Relaxed structures from a DFT study of S on Sb's site at the Sb core of the 30° Shockley partial in AlSb (F-43m)

They can include metastable forms and reference structures, such as a clean host or a free molecule. Learned potentials proposed many of the starting structures, and made any amorphous part.

The defect in the dipole's cell (Al288SSb287, charge -2, net moment 1 μB), relaxed in r2SCAN:
576
Lattice="23.3494 -21.4254 1.0394 22.1577 21.4254 -0.9375 0 0 17.4789" pbc="T T T"
Sb 13.627 10.266 -0.394
Al 31.292 11.201 -0.352
Sb 28.799 10.246 -0.251
Al 16.166 11.139 -0.261
Sb 18.731 6.675 -0.212
Sb 26.319 6.673 -0.183
Al 21.259 7.557 -0.178
Al 28.832 7.572 -0.244
Sb 21.234 10.233 -0.192
Al 23.759 11.123 -0.188
Sb 16.187 13.82 -0.233
Al 18.726 14.7 -0.156
Al 26.282 14.694 -0.184
Al 18.791 3.997 -0.143
Al 26.389 3.999 -0.123
Sb 23.761 13.797 -0.147
Sb 18.787 17.375 -0.061
Sb 26.311 17.363 -0.095
Al 21.326 18.279 -0.032
Al 14.073 -3.122 0.226
Sb 11.58 -4.03 0.349
Al 29.267 -3.126 0.251
Sb 31.913 -7.574 0.426
Al 11.634 -6.69 0.424
Sb 34.462 -3.913 0.416
Al 34.443 -6.62 0.526
Sb 9.115 -7.56 0.605
Al 6.656 -3.119 0.781
Al 37.023 -3.066 0.91
Al 4.325 0.485 1.033
Sb 6.767 -0.455 1.068
Sb 44.907 -0.467 1.167
Al 42.408 0.442 1.231
Sb 37.194 -0.405 1.368
Sb 4.66 3.14 1.357
Al 7.244 4.005 1.525
Al 37.583 4.084 1.613
Sb 7.261 6.687 1.561
Sb 37.623 6.746 1.647
Al 9.813 7.549 1.724
Sb 35.074 3.263 1.806
Al 32.586 7.647 1.791
Sb 32.561 10.311 1.807
Al 12.351 11.174 1.768
Sb 12.466 3.103 1.868
Sb 14.927 6.691 1.878
Sb 30.099 6.687 1.931
Sb 17.438 10.25 1.937
Al 27.537 11.126 1.946
Al 14.985 4.011 1.969
Al 30.161 4.01 1.999
Sb 22.531 6.666 2.014
Al 17.458 7.571 1.963
Al 25.051 7.557 2.003
Sb 25.02 10.23 1.993
Al 19.97 11.13 1.992
Sb 19.983 13.808 2.031
Sb 27.529 13.794 1.984
Al 22.512 14.699 2.048
Sb 10.271 -0.48 2.138
Sb 32.742 -0.454 2.116
Sb 20.077 3.108 2.062
Sb 27.657 3.106 2.065
Al 22.598 3.991 2.076
Sb 22.563 17.375 2.143
Al 25.09 18.286 2.112
Sb 25.303 -0.469 2.212
Sb 17.687 -0.449 2.203
Al 12.727 0.45 2.206
Al 20.203 0.434 2.199
Al 27.812 0.431 2.177
Sb 20.413 -18.303 2.396
Al 22.941 -17.408 2.368
Sb 23.006 -14.73 2.447
Sb 20.471 -7.581 2.448
Al 22.993 -6.701 2.443
Sb 15.337 -4.014 2.418
Sb 22.927 -4.026 2.361
Al 17.843 -3.12 2.356
Al 25.449 -3.142 2.376
Al 25.544 -13.86 2.46
Al 17.979 -13.804 2.501
Sb 25.559 -11.176 2.486
Sb 17.98 -11.134 2.517
Al 20.499 -10.254 2.478
Sb 28.078 -7.604 2.507
Al 15.403 -6.683 2.5
Sb 30.564 -4.02 2.479
Al 10.341 -3.126 2.542
Al 33.088 -3.08 2.531
Al 28.091 -10.286 2.551
Al 12.922 -10.233 2.626
Sb 12.887 -7.563 2.613
Al 30.607 -6.7 2.586
Al 35.055 0.723 2.615
Sb 33.175 -11.178 2.706
Sb 35.718 -7.553 2.745
Al 7.88 -6.723 2.839
Sb 7.877 -4.067 2.916
Al 38.267 -6.699 2.982
Sb 38.322 -4.019 3.072
Al 40.887 -3.143 3.172
Sb 3.104 -0.456 3.22
Al 0.61 0.447 3.299
Al 8.072 0.431 3.309
Sb 41.158 -0.474 3.401
Al 38.66 0.4 3.502
Sb 8.486 3.079 3.721
Sb 38.809 3.102 3.745
Al 36.364 7.638 3.841
Sb 11.08 6.615 3.94
Al 11.077 3.906 3.985
Al 33.87 4.194 3.998
Sb 33.827 6.836 3.984
Al 13.613 7.55 4.039
Sb 13.616 10.249 3.979
Al 31.312 11.158 4.026
Al 28.836 7.572 4.122
Sb 28.802 10.243 4.119
Al 16.154 11.135 4.111
Sb 16.174 13.821 4.142
Sb 16.274 3.112 4.184
Sb 31.43 3.111 4.171
Al 18.799 3.998 4.234
Al 26.386 3.993 4.244
Sb 18.734 6.675 4.161
Sb 26.323 6.668 4.185
Al 21.261 7.557 4.194
Sb 21.236 10.233 4.178
Al 23.76 11.124 4.182
Sb 23.767 13.799 4.221
Al 18.715 14.699 4.219
Al 26.288 14.697 4.186
Al 31.522 0.413 4.325
Sb 23.876 3.1 4.27
Sb 18.772 17.376 4.32
Sb 26.328 17.37 4.27
Al 21.312 18.279 4.342
Sb 13.924 -0.463 4.445
Sb 21.511 -0.461 4.383
Sb 29.023 -0.466 4.405
Al 16.428 0.439 4.39
Al 24.021 0.426 4.379
Sb 19.13 -4.017 4.542
Al 21.644 -3.133 4.529
Sb 24.182 -18.299 4.552
Al 19.157 -17.404 4.597
Al 26.726 -17.4 4.579
Al 21.747 -13.835 4.639
Sb 24.265 -7.6 4.637
Al 19.198 -6.689 4.626
Sb 26.732 -4.04 4.585
Al 14.079 -3.132 4.609
Al 29.255 -3.131 4.628
Sb 19.224 -14.724 4.668
Sb 26.798 -14.722 4.665
Sb 21.759 -11.157 4.661
Al 24.289 -10.279 4.668
Al 16.716 -10.243 4.706
Sb 16.682 -7.575 4.675
Al 26.794 -6.718 4.679
Al 29.341 -13.84 4.77
Sb 29.368 -11.154 4.761
Sb 14.2 -11.127 4.785
Sb 31.918 -7.563 4.799
Al 11.629 -6.666 4.813
Sb 11.567 -3.985 4.772
Sb 34.48 -3.908 4.781
Al 31.908 -10.26 4.867
Al 34.451 -6.614 4.895
Sb 9.135 -7.605 5.002
Al 6.69 -3.147 5.161
Al 35.113 0.725 5.231
Al 37.062 -3.096 5.259
Al 4.38 0.45 5.425
Sb 6.857 -0.484 5.478
Sb 44.838 -0.464 5.57
Al 42.339 0.445 5.641
Sb 37.428 -0.468 5.713
Sb 4.635 3.121 5.724
Al 7.2 3.99 5.88
Al 37.61 4.089 5.946
Sb 7.255 6.674 5.927
Sb 37.631 6.751 6.003
Sb 35.117 3.244 6.126
Al 9.806 7.534 6.096
Al 12.345 11.168 6.139
Sb 12.415 3.054 6.227
Sb 14.908 6.663 6.248
Al 32.581 7.644 6.201
Sb 32.565 10.301 6.207
Al 14.949 3.977 6.334
Al 30.15 4.01 6.337
Sb 30.092 6.686 6.302
Al 17.443 7.555 6.33
Sb 17.43 10.236 6.304
Al 27.535 11.115 6.317
Sb 20.088 3.108 6.434
Sb 27.648 3.103 6.434
Al 22.605 3.991 6.447
Sb 22.534 6.666 6.384
Al 25.054 7.553 6.37
Sb 25.017 10.225 6.362
Al 19.963 11.12 6.36
Sb 19.98 13.797 6.397
Sb 27.524 13.781 6.356
Al 22.509 14.692 6.414
Sb 32.96 -0.392 6.47
Sb 22.562 17.367 6.504
Al 25.09 18.276 6.477
Sb 17.754 -0.457 6.562
Sb 25.268 -0.475 6.593
Al 12.647 0.404 6.638
Al 20.252 0.435 6.558
Al 27.767 0.428 6.572
Al 22.923 -17.402 6.748
Sb 22.921 -4.031 6.73
Al 17.863 -3.129 6.721
Al 25.441 -3.146 6.747
Sb 20.393 -18.3 6.774
Sb 22.999 -14.724 6.824
Al 20.5 -10.255 6.848
Sb 20.467 -7.582 6.817
Al 22.99 -6.706 6.814
Sb 15.364 -4.033 6.783
Sb 30.588 -3.996 6.845
Al 17.986 -13.802 6.865
Al 25.533 -13.836 6.852
Sb 25.557 -11.157 6.867
Sb 17.98 -11.133 6.884
Al 28.095 -10.278 6.939
Sb 28.087 -7.593 6.885
Al 15.418 -6.701 6.867
Al 33.119 -3.043 6.89
Al 12.934 -10.269 6.983
Sb 12.913 -7.612 6.956
Al 30.619 -6.682 6.958
Sb 33.171 -11.19 7.076
Sb 35.71 -7.557 7.118
Al 10.382 -3.241 7.075
Al 7.876 -6.746 7.217
Sb 7.876 -4.096 7.314
Al 38.256 -6.698 7.363
Sb 38.3 -4.015 7.467
Al 40.859 -3.133 7.551
Sb 10.424 -0.659 7.597
Sb 3.104 -0.47 7.582
Al 0.621 0.446 7.653
Al 8.04 0.418 7.736
Sb 41.056 -0.456 7.82
Al 38.552 0.48 7.96
Sb 8.476 3.066 8.069
Sb 38.788 3.156 8.131
Al 36.368 7.616 8.21
Al 33.868 4.063 8.344
Sb 11.074 6.597 8.31
Sb 33.854 6.734 8.347
Sb 13.611 10.239 8.346
Al 11.07 3.884 8.362
Al 13.604 7.54 8.407
Al 31.296 11.165 8.406
Sb 16.272 3.101 8.546
Sb 31.392 3.133 8.53
Sb 18.732 6.674 8.528
Al 28.83 7.56 8.497
Sb 21.231 10.231 8.548
Sb 28.796 10.231 8.492
Al 16.151 11.123 8.479
Sb 16.177 13.807 8.506
Al 31.601 0.469 8.612
Sb 23.879 3.098 8.643
Al 18.793 3.998 8.598
Al 26.389 3.994 8.617
Sb 26.317 6.667 8.557
Al 21.259 7.556 8.562
Al 23.757 11.12 8.551
Sb 23.759 13.793 8.59
Al 18.716 14.691 8.582
Al 26.28 14.69 8.553
Sb 26.317 17.357 8.636
Sb 29.092 -0.457 8.74
Al 16.525 0.432 8.75
Sb 18.775 17.368 8.675
Al 21.312 18.275 8.7
Sb 14.057 -0.481 8.778
Sb 21.504 -0.463 8.771
Al 24.008 0.425 8.765
Sb 24.178 -18.302 8.921
Sb 19.131 -4.021 8.919
Al 21.644 -3.136 8.902
Al 19.155 -17.395 8.98
Al 26.723 -17.412 8.954
Sb 19.219 -14.716 9.044
Sb 26.798 -14.735 9.038
Al 21.744 -13.831 9.017
Sb 21.758 -11.153 9.035
Sb 24.267 -7.596 9.012
Al 19.196 -6.694 9
Sb 26.738 -4.032 8.954
Al 14.111 -3.156 8.975
Al 29.264 -3.126 8.992
Sb 29.371 -11.188 9.141
Al 16.712 -10.255 9.078
Al 24.289 -10.276 9.052
Sb 16.682 -7.585 9.052
Al 26.797 -6.712 9.052
Al 29.35 -13.883 9.16
Sb 14.196 -11.145 9.161
Al 31.904 -10.274 9.239
Sb 31.911 -7.574 9.171
Al 11.682 -6.828 9.195
Sb 11.678 -4.207 9.167
Sb 34.461 -3.914 9.157
Al 34.442 -6.621 9.268
Sb 9.134 -7.608 9.385
Al 6.664 -3.119 9.523
Al 37.022 -3.066 9.65
Al 4.336 0.418 9.81
Sb 6.806 -0.472 9.93
Sb 44.875 -0.472 9.926
Al 42.387 0.445 9.981
Sb 37.194 -0.404 10.104
Sb 4.626 3.089 10.092
Al 7.214 3.881 10.289
Sb 7.265 6.592 10.319
Al 37.581 4.086 10.354
Sb 37.62 6.749 10.388
Sb 35.073 3.262 10.546
Al 9.799 7.508 10.469
Al 32.587 7.63 10.538
Al 12.34 11.155 10.508
Sb 12.429 3.027 10.594
Sb 14.909 6.66 10.613
Sb 32.568 10.289 10.563
Al 14.948 3.975 10.696
Al 30.16 4.004 10.74
Sb 30.097 6.679 10.673
Al 17.441 7.554 10.7
Al 25.052 7.556 10.742
Sb 17.426 10.234 10.676
Sb 25.018 10.228 10.731
Al 19.959 11.119 10.731
Al 27.536 11.12 10.685
Sb 27.527 13.788 10.721
Sb 10.317 -0.661 10.792
Sb 20.084 3.108 10.8
Sb 27.656 3.103 10.806
Al 22.602 3.993 10.815
Sb 22.533 6.667 10.753
Sb 19.971 13.795 10.769
Al 22.499 14.686 10.783
Al 25.056 18.262 10.827
Sb 32.739 -0.455 10.856
Al 12.742 0.364 10.936
Al 20.248 0.436 10.95
Al 27.809 0.429 10.917
Sb 22.536 17.358 10.872
Sb 17.754 -0.458 10.968
Sb 25.299 -0.468 10.954
Sb 20.407 -18.301 11.144
Al 22.937 -17.405 11.124
Sb 22.925 -4.025 11.102
Al 17.87 -3.13 11.102
Al 25.446 -3.141 11.116
Sb 23.003 -14.728 11.197
Al 25.544 -13.864 11.236
Al 17.977 -13.804 11.242
Sb 25.558 -11.18 11.244
Al 20.496 -10.254 11.22
Sb 20.468 -7.58 11.19
Al 15.423 -6.703 11.245
Al 22.99 -6.7 11.185
Sb 15.373 -4.034 11.168
Sb 30.56 -4.022 11.22
Sb 17.976 -11.134 11.259
Al 28.094 -10.302 11.313
Sb 28.077 -7.615 11.256
Al 30.604 -6.702 11.329
Al 10.409 -3.242 11.314
Al 33.085 -3.081 11.271
Sb 33.167 -11.21 11.446
Al 12.944 -10.297 11.378
Sb 12.933 -7.648 11.381
Al 35.053 0.721 11.354
Sb 35.711 -7.568 11.484
Al 7.874 -6.719 11.594
Al 38.259 -6.708 11.721
Sb 7.884 -4.059 11.666
Sb 38.317 -4.026 11.811
Al 40.88 -3.148 11.911
Sb 3.058 -0.491 11.963
Sb 41.143 -0.478 12.148
Al 0.583 0.445 12.053
Al 38.649 0.4 12.246
Al 8.235 0.148 12.311
Sb 8.498 2.879 12.486
Sb 38.804 3.102 12.488
Al 36.368 7.627 12.595
Al 11.066 3.833 12.735
Al 33.87 4.187 12.742
Sb 11.069 6.559 12.674
Sb 33.83 6.827 12.731
Sb 13.607 10.227 12.716
Al 13.597 7.523 12.773
Al 16.145 11.123 12.85
Al 31.307 11.159 12.77
Sb 16.27 3.109 12.911
Sb 31.428 3.108 12.912
Sb 18.733 6.673 12.896
Sb 26.323 6.669 12.925
Al 21.26 7.557 12.931
Al 28.835 7.571 12.863
Sb 21.235 10.233 12.916
Sb 28.8 10.241 12.86
Al 23.76 11.125 12.92
Sb 16.168 13.81 12.88
Al 26.286 14.697 12.918
Sb 23.877 3.101 13.011
Al 18.794 3.997 12.966
Al 26.387 3.994 12.985
Sb 23.764 13.801 12.956
Al 18.709 14.69 12.958
Sb 26.291 17.374 12.994
Sb 21.523 -0.459 13.145
Sb 29.02 -0.467 13.146
Al 16.457 0.439 13.124
Al 24.028 0.429 13.129
Al 31.519 0.411 13.065
Sb 18.764 17.368 13.059
Al 21.304 18.268 13.079
Sb 13.971 -0.47 13.173
Sb 24.192 -18.308 13.302
Al 19.151 -17.403 13.343
Sb 19.139 -4.019 13.296
Sb 26.729 -4.038 13.325
Al 14.093 -3.14 13.34
Al 21.65 -3.131 13.276
Al 26.765 -17.469 13.351
Sb 26.811 -14.778 13.425
Sb 19.218 -14.723 13.412
Al 21.74 -13.834 13.385
Sb 21.754 -11.155 13.404
Al 24.283 -10.276 13.415
Sb 16.689 -7.577 13.43
Sb 24.261 -7.597 13.38
Al 19.202 -6.69 13.374
Al 26.79 -6.715 13.418
Al 29.253 -3.131 13.369
Al 29.364 -13.919 13.537
Sb 29.376 -11.214 13.511
Al 16.718 -10.245 13.454
Sb 31.914 -7.578 13.537
Sb 11.62 -4.088 13.52
Sb 34.477 -3.915 13.52
Sb 14.208 -11.142 13.554
Al 31.904 -10.28 13.605
Al 11.654 -6.738 13.555
Al 34.446 -6.624 13.633
Sb 9.134 -7.604 13.749
Al 6.603 -3.041 13.82
S 6.599 -0.707 13.895
Al 37.059 -3.102 13.999
Al 35.11 0.721 13.971
Al 4.502 0.28 14.092
Sb 44.82 -0.477 14.314
Al 42.326 0.443 14.386
Sb 37.422 -0.474 14.456
Sb 4.73 2.974 14.461
Al 7.302 3.828 14.68
Al 37.607 4.085 14.692
Sb 7.289 6.555 14.694
Sb 37.631 6.747 14.756
Al 9.812 7.511 14.828
Sb 35.116 3.239 14.87
Al 32.582 7.646 14.943
Sb 32.566 10.304 14.947
Al 12.343 11.16 14.874
Sb 10.034 -0.506 15.008
Sb 12.432 3.048 14.976
Sb 14.912 6.667 14.982
Sb 30.093 6.689 15.043
Sb 17.432 10.236 15.042
Al 14.953 3.98 15.065
Al 30.15 4.012 15.078
Sb 22.535 6.669 15.122
Al 17.445 7.556 15.066
Al 25.055 7.559 15.109
Sb 25.021 10.233 15.1
Al 19.965 11.12 15.099
Al 27.538 11.13 15.053
Sb 19.981 13.796 15.136
Sb 27.525 13.801 15.09
Sb 32.957 -0.395 15.209
Sb 20.084 3.111 15.17
Sb 27.648 3.106 15.175
Al 22.603 3.994 15.186
Al 22.509 14.689 15.153
Sb 22.555 17.362 15.244
Al 25.08 18.264 15.223
Sb 17.737 -0.452 15.32
Sb 25.272 -0.471 15.341
Al 12.532 0.365 15.269
Al 20.239 0.439 15.311
Al 27.77 0.431 15.316
Sb 20.394 -18.303 15.514
Al 22.927 -17.408 15.488
Sb 15.358 -4.02 15.534
Sb 22.922 -4.027 15.477
Al 17.86 -3.124 15.468
Al 25.442 -3.142 15.489
Sb 22.999 -14.729 15.563
Al 25.536 -13.851 15.587
Al 17.983 -13.801 15.609
Sb 25.558 -11.168 15.602
Sb 17.979 -11.132 15.632
Al 20.498 -10.253 15.591
Sb 20.468 -7.58 15.564
Sb 28.086 -7.598 15.616
Al 15.416 -6.689 15.614
Al 22.989 -6.701 15.556
Sb 30.587 -4 15.583
Al 10.328 -3.07 15.648
Al 33.118 -3.046 15.628
Al 12.934 -10.261 15.744
Al 28.095 -10.285 15.664
Sb 12.913 -7.603 15.732
Al 30.618 -6.686 15.693
Sb 33.17 -11.208 15.81
Sb 35.708 -7.564 15.855
Al 7.854 -6.657 15.921
Sb 7.833 -3.979 15.981
Al 38.255 -6.702 16.101
Sb 38.3 -4.018 16.207
Al 40.862 -3.138 16.293
Sb 3.155 -0.487 16.282
Al 0.656 0.437 16.357
Sb 41.053 -0.46 16.564
Al 38.55 0.475 16.703
Sb 8.624 3.023 16.948
Sb 38.789 3.15 16.872
Al 36.366 7.623 16.958
Al 11.139 3.971 17.112
Al 33.868 4.065 17.085
Sb 11.113 6.66 17.051
Sb 33.854 6.737 17.088
Al 13.638 7.575 17.145
Al 9 0.341 17.297
Sb 16.266 3.113 17.282
Sb 31.393 3.135 17.27
Al 31.604 0.47 17.352
Sb 23.877 3.102 17.383
Sb 13.911 -0.459 17.476
Sb 21.496 -0.46 17.517
Sb 29.097 -0.457 17.481
Al 16.415 0.438 17.462
Al 24.003 0.428 17.509
Al 21.64 -3.132 17.646
Sb 24.202 -18.312 17.65
Al 26.765 -17.465 17.657
Al 19.153 -17.397 17.717
Sb 24.269 -7.594 17.747
Al 19.193 -6.689 17.744
Sb 19.126 -4.016 17.665
Sb 26.741 -4.03 17.691
Sb 26.812 -14.77 17.752
Sb 19.219 -14.718 17.782
Al 21.742 -13.832 17.753
Sb 21.76 -11.154 17.772
Al 24.288 -10.273 17.78
Al 16.71 -10.247 17.822
Sb 16.678 -7.577 17.798
Al 26.798 -6.709 17.783
Al 29.353 -13.88 17.862
Sb 29.372 -11.185 17.859
Sb 14.194 -11.134 17.917
Al 31.906 -10.274 17.968
